We ran HSE12 on SrTiSi<sub>2</sub>O<sub>7</sub> (Cmcm) and found that its calculated band gap is 6.33 eV. We ran DFT-r2SCAN on ZrPtIn (F-43m) and found that its density is 10.10 g/cm³, its mean distance to the nearest neighbour is 2.777 Å, its lattice constant a is 6.414 Å and its mean distance from the In site to its 4 nearest neighbours is 2.777 Å. We ran HSE06@PBE on ordered In<sub>0.5</sub>Al<sub>0.5</sub>N (P3m1) (ε_[0001] = +1%, uniaxial) and found that its calculated band gap is 1.96 eV. When In0.5Al0.5N (alloy, wurtzite, P63mc) is measured, the optical gap is 2.56 eV (film, sputtered on sapphire, degenerate n-type 10^20-10^21 cm-3, Burstein-Moss shifted). We ran mBJ on SrMoF6 (P312) (+1.6% biaxial strain in the (11-20) plane) and found that its largest spin moment on one atom is 1.731 μB. We ran HSEsol+SOC on CoTe<sub>2</sub> (P-3m1) and found that its density of states within about 0.2 eV of the Fermi level is 0.329 states/eV per atom. We ran DFT-r2SCAN on WRh4 (I4/m) (on the lattice of CrRh4) and found that its lowest optical phonon at the zone centre (negative if imaginary) is 146.3 cm⁻¹. When NaTbO2 (I41/amd) (+1% biaxial strain in the (001) plane, other dimensions held) is calculated with PET-OMat-S (machine-learned potential), the energy relative to the unstrained cell is 2.543 meV/atom and the mean in-plane stress, positive in tension is 2.800 GPa. When BaSrAuO<sub>2</sub>I (C2/m) is calculated with DFT-PBEsol, the mean electronic relative permittivity is 4.262 and the long-wavelength refractive index (mean over directions) is 2.064. When HgMg<sub>2</sub>S<sub>2</sub>Se (R3m) is calculated with PET-OMAD-S (machine-learned potential), the lowest optical phonon at the zone centre (negative if imaginary) is 35.17 cm⁻¹. We ran MACE-MPA-0 (machine-learned potential) on CsK<sub>4</sub>CuO<sub>2</sub>Se (P4/mmm) and found that its volume is 29.7 Å³/atom. When InGa<sub>4</sub>As<sub>4</sub>P (Imm2) is calculated with TASK, the mean electron mass is 0.08 m_e. We ran DFT-r2SCAN on CdPbAsSb (Cc) and found that its lowest optical phonon at the zone centre (negative if imaginary) is 32.23 cm⁻¹. When Ti<sub>3</sub>MoCu<sub>2</sub> (P4/mmm) is calculated with MS-B86bl, the calculated band gap is 0.00 eV. When LaThN<sub>2</sub>I (P2<sub>1</sub>/m) is calculated with MACE-MPA-0 (machine-learned potential), the shear modulus (Hill average) is 22.81 GPa, the Young's modulus (Hill average) is 54.77 GPa, the Poisson's ratio (Hill average) is 0.201, the longitudinal speed of sound in a polycrystal is 3.037 km/s, the transverse speed of sound in a polycrystal is 1.859 km/s and the elastic Debye temperature is 205.1 K. When MoSeTe (R3m) (+3% biaxial strain in the (0001) plane) is calculated with DFT-HSE06, the calculated band gap is 0.80 eV. We ran DFT-PBEsol on CsRbIn<sub>2</sub>Cl<sub>6</sub> (Cm) (remark: doubtful) and found that its hole mass (harmonic mean over directions) is 1.976 m_e. We ran DFT-PBEsol on In<sub>4</sub>Al<sub>2</sub>AsSb<sub>5</sub> (P3m1) (-2% (0001) biaxial strain) and found that its volume is 30.8 Å³/atom. We ran DFT-HSE06 on In<sub>2</sub>SnGeTe<sub>4</sub> (P2/m) and found that its bulk modulus is 47 GPa. When ordered Ge<sub>0.5</sub>Si<sub>5.5</sub>C (R3m) (ε_[0001] = -0.8%, uniaxial) is calculated with DFT-HSE06, the density of states within about 0.4 eV of the Fermi level is 0.034 states/eV per atom, the energy relative to the unstrained cell is 0.860 meV/atom and the uniaxial stress, positive in tension is -1.987 GPa. When 3R-MoS<sub>2</sub> (R3m) (-1.6% (0001) biaxial strain) is calculated with HSE06+D3(BJ), the calculated band gap is 1.55 eV. We ran r2SCAN+D3(BJ) on As<sub>4</sub>S<sub>3</sub>O (P1) and found that its longest distance from S to its first shell of neighbours is 2.323 Å. When Zr2AgIn (Pmmm) is calculated with DFT-HSE06, the volume is 20.9 Å³/atom. When IrPtSn<sub>4</sub> (P4/mmm) (-0.8% (001) biaxial strain) is calculated with DFT (LDA), the volume is 21.4 Å³/atom. When ordered Cd<sub>0.75</sub>Hg<sub>0.25</sub>Te (R3m) (under 2 GPa) is calculated with PET-MAD-S 1.6 (machine-learned potential) (remark: without LO-TO splitting), the top optical phonon is 166 cm-1.